According to r2SCAN + one-dimensional multiphonon theory with HSE06 coupling, phosphorus substituting for oxygen (P_O) in quartz (SiO2) (No. 154) (net spin 2 μB at charge +1 and 1 μB at charge 0) (remark: the spin is unsure; such values missed their lab check badly, and real capture can be far faster) has a direct NMP hole capture cross section, 300 K, charge state 0 of 1.6e-16 cm².